| crystal | space group | case | functional | remark | result |
|---|---|---|---|---|---|
| intermetallic Ir2Pt | #139 | Ni incorporated on the Pt sublattice (Ni_Pt), 1 in 9 | DFT (PBEsol) | doubtful | total magnetic moment per cell 0.797 μ_B |
| LaNiGe2 (lanthanum nickel germanide) | #62 | (110) facet, 9.0 Å film | DFT (PBEsol) | - | density of states N(E) averaged over approximately EF ± 0.2 eV 0.555 states/eV per atom |